First-principles data

SbNbO$_4$ (#33), +0.5% isotropic strain within the (001) plane | MACE-MPA-0 (machine-learned potential) | strain energy 0.285 meV/atom | mean in-plane stress σ$_∥$ (positive = tensile) 0.647 GPa
NbZrHf$_2$O$_8$ (#25), -2% isotropic strain within the (001) plane | GGA-PBE | strain energy 16.64 meV/atom | mean in-plane stress σ$_∥$ (positive = tensile) -11.89 GPa
ReO3-type tungsten(VI) oxide, under uniaxial strain of -1.5% in the [001] direction | vdW-DF-cx | strain energy 6.796 meV/atom | tension-positive uniaxial stress -10.70 GPa
NiK$_2$O$_2$ (#139), -1% isotropic strain within the (001) plane | PET-OMat-S (machine-learned potential) | strain energy 0.622 meV/atom | mean in-plane stress σ$_∥$ (positive = tensile) -0.502 GPa
GaInS$_3$ (#8), +1.5% (010) biaxial strain, out-of-plane dimension fixed | PET-MAD-S 1.6+D3(BJ) (machine-learned potential) | strain energy 4.314 meV/atom | mean in-plane stress σ$_∥$ (positive = tensile) 2.068 GPa
MoVN$_2$ (#164), +1.5% isotropic strain within the (0001) plane | CHGNet 0.3.0 (machine-learned potential) | strain energy 3.199 meV/atom | mean in-plane stress σ$_∥$ (positive = tensile) 3.931 GPa
scandium aluminate (#12), under uniaxial strain of -3% in the [010] direction | MACE-MPA-0 (machine-learned potential) | strain energy 8.985 meV/atom | tension-positive uniaxial stress -9.217 GPa
PbCl2, sheet, +1% uniaxial strain along a shortest lattice vector | GGA-PBE | strain energy 0.284 meV/atom | in-plane uniaxial stress (+ tensile, − compressive) 0.165 N/m
NiRuGeSi (#4), under uniaxial strain of -1% in the [010] direction | GGA-PBEsol | strain energy 0.839 meV/atom | tension-positive uniaxial stress -2.118 GPa
GeSi$_2$N$_4$ (#9), -1% isotropic strain within the (001) plane | PET-OMAD-S (machine-learned potential) | strain energy 3.195 meV/atom | mean in-plane stress σ$_∥$ (positive = tensile) -5.134 GPa
SnBiInTe4, sheet, +0.75% biaxial strain in its plane | MACE-MPA-0 (machine-learned potential) | strain energy 0.687 meV/atom | mean normal membrane stress (tension positive) 0.602 N/m
MoKS$_2$ (#2), under uniaxial strain of +2% in the [100] direction | GGA-PBEsol | strain energy 2.909 meV/atom | tension-positive uniaxial stress 2.599 GPa